Simulation summary

Compound	Symmetry	Case	Functional	Remark	Result
Sn2Pd3Ni3	Pm	-	LDA	-	density of states N(E) averaged over approximately E_F ± 0.2 eV 0.490 states/eV per atom
ordered W0.5Mo1.5N	Imm2	-	r²SCAN	-	density of states N(E) averaged over approximately E_F ± 0.2 eV 0.513 states/eV per atom
W	Im-3m	+2% biaxial strain in the (001) plane	GGA-PBEsol	-	density of states N(E) averaged over approximately E_F ± 0.2 eV 0.465 states/eV per atom; mean magnitude of the group velocity on the Fermi surface 7.958 10⁵ m/s; mean biaxial stress (tension positive) 10.72 GPa
gamma-molybdenum monocarbide	-	+1% uniaxial strain along [0001], other dimensions held	LDA	-	density of states N(E) averaged over approximately E_F ± 0.2 eV 0.211 states/eV per atom; mean magnitude of the group velocity on the Fermi surface 5.614 10⁵ m/s; energy difference ΔE with respect to the unstrained lattice 2.617 meV atom⁻¹; uniaxial stress (tension positive) 9.028 GPa
WVC	Pmn2_1	-0.8% uniaxial strain along [100]	GGA-PBEsol	-	density of states N(E) averaged over approximately E_F ± 0.2 eV 0.516 states/eV per atom; energy difference ΔE with respect to the unstrained lattice 0.999 meV atom⁻¹; uniaxial stress (tension positive) -3.371 GPa
Pb2Zr2P3Cl3	P-6m2	-	r2SCAN+SOC	doubtful	density of states N(E) averaged over approximately E_F ± 0.2 eV 0.495 states/eV per atom
fluorite-type nickel disilicide	-	at 4 GPa	GGA-PBE	-	density of states N(E) averaged over approximately E_F ± 0.2 eV 0.296 states/eV per atom; mean magnitude of the group velocity on the Fermi surface 6.691 10⁵ m/s
HfVN2	P4/mmm	-	r²SCAN	-	density of states N(E) averaged over approximately E_F ± 0.2 eV 0.345 states/eV per atom; mean magnitude of the group velocity on the Fermi surface 4.627 10⁵ m/s
GeV3C3Sn	Pmm2	at 6 GPa	r²SCAN	-	density of states N(E) averaged over approximately E_F ± 0.2 eV 0.447 states/eV per atom
CoTiCu2	Pmmm	-	LDA	-	density of states N(E) averaged over approximately E_F ± 0.2 eV 0.667 states/eV per atom; mean magnitude of the group velocity on the Fermi surface 3.064 10⁵ m/s; max. atomic spin moment m_s 0.000 μB
ReSnSe4	P-3m1	at 2 GPa	rev-vdW-DF2	-	density of states N(E) averaged over approximately E_F ± 0.2 eV 0.459 states/eV per atom; spin polarization ratio near the Fermi energy 52.43 %; max. atomic spin moment m_s 0.863 μB
CuSr2O2Br2	I4/mmm	-	rev-vdW-DF2+U	-	density of states N(E) averaged over approximately E_F ± 0.2 eV 0.120 states/eV per atom